DFT (r2SCAN) run on orthorhombic Gd1 N3 W1 in No. 33 finished: shear modulus = 79 GPa, modulus of elasticity = 209 GPa
r2SCAN+rVV10 run on monoclinic Ba3 O6 Ru1 in No. 14 finished: shear modulus = 20 GPa, modulus of elasticity = 57 GPa
DFT (r2SCAN) run on rhombohedral Al2 B2 Ba1 O7 in No. 155 finished: shear modulus = 29 GPa, modulus of elasticity = 80 GPa
DFT (r2SCAN) run on orthorhombic Ca2 Ni1 Si3 in No. 59 finished: shear modulus = 49 GPa, modulus of elasticity = 122 GPa
DFT (r2SCAN) run on cubic rubidium cadmium fluoride in No. 221 finished: shear modulus = 26 GPa, modulus of elasticity = 70 GPa; vs measured: shear modulus = 25.7 GPa (cubic perovskite, 298 K, Hill average of single-crystal elastic constants, ultrasonic pulse)
r2SCAN+D4 run on orthorhombic Ag2 Au1 in No. 63 finished: shear modulus = 27 GPa, modulus of elasticity = 75 GPa
r2SCAN+rVV10 run on orthorhombic Hf1 O6 Ti2 in No. 70 finished: shear modulus = 56 GPa, modulus of elasticity = 154 GPa
DFT (r2SCAN) run on tetragonal Al2 Ba1 Mg2 N4 in No. 83 finished: shear modulus = 87.4 GPa, modulus of elasticity = 216 GPa
DFT (r2SCAN) run on trigonal Ba2 Ni1 Pt2 in No. 164 finished: shear modulus = 11 GPa, modulus of elasticity = 29 GPa
DFT (r2SCAN) run on orthorhombic Al1 Ga1 Pt1 Yb1 in No. 62 finished: shear modulus = 42 GPa, modulus of elasticity = 110 GPa
r2SCAN+U run on cubic Ba4 Cu3 O10 S1 in No. 217 finished: shear modulus = 43 GPa, modulus of elasticity = 112 GPa
DFT (r2SCAN) run on rhombohedral ordered ScAs0.5P0.5 in No. 166 finished: shear modulus = 65 GPa, modulus of elasticity = 159 GPa